DFT results

Crystal & Space group & Case & Functional & Result \\
\hline
TiMo2Si2C5 & R3m & neutral Mo vacancy (site 2 of 2), 40-atom cell & HSEsol & electronic density of states near the Fermi level (within about 0.4 eV) 0.227 states/eV per atom \\
Cr4 Ge1 Se8 & F-43m, No. 216 & neutral Ge(Se) center (3-fold site), 26-atom host supercell & v2-sregTM & electronic density of states near the Fermi level (within about 0.4 eV) 0.297 states/eV per atom; spin polarisation near the Fermi level 35.69 %; net magnetic moment of the simulation cell (spin only) 20.83 μB; largest local spin magnetic moment μ_spin 2.891 μB \\